{"formula": "ordered Al₀.₂₅In₀.₅Ga₀.₂₅As", "sg": "P-42m, no. 111", "case": "+1.6% uniaxial strain along [001], other dimensions held", "xc": "r2SCAN", "electron band mass [m_0]": 0.05}
{"formula": "InGa₃Al₂P₆", "sg": "Cm, no. 8", "xc": "PBEsol", "electron band mass [m_0]": 0.21}
{"formula": "Cs₅RbF₆", "sg": "P-3m1, no. 164", "xc": "PBEsol", "electron band mass [m_0]": 0.41}
{"formula": "ordered W₀.₅Mo₀.₅Te₂", "case": "2D slab, +1.6% biaxial strain in its plane", "xc": "PW91", "electron band mass [m_0]": 0.39}